{"compound": "ZnO", "system": "nearest-neighbor V_O–Cu_Zn pair, charge +2, spin 1/2, about Cs symmetry, nucleus: Zn with 4 O at 1.95 to 2.01 Å, 3.15 Å from the atom with the most spin, mean of 2 alike", "method": "HSE06 hybrid DFT", "quadrupole coupling eQVzz/h of ⁶⁷Zn [MHz]": 8.46, "field-gradient asymmetry η": 0.74, "net spin on the atom (in its Voronoi cell) [electrons]": 0.004, "net p spin on the atom (in its PAW sphere) [electrons]": 0.001, "net d spin on the atom (in its PAW sphere) [electrons]": 0.003}